First-principles data

Calculations on rhombohedral LaLuAu2O6 [R32, rhombohedral] with DFT (r2SCAN) yield a volume of 13.3 Å³ per atom. Calculations on Cd$_{2}$TaN$_{3}$ [#12] (uniaxially strained by +1.6% along [100]) with hybrid DFT (HSE06) yield a volume of 12.6 Å³ per atom.